DFT results

r²SCAN predicts that Al5Ru [I4/mcm] has a states at the Fermi level of 0.42 per eV per atom.

HSE predicts that AgCa2LaS4 [P2/m] has a calculated least direct gap of 2.47 eV and a calculated band gap with spin-orbit coupling of 2.13 eV.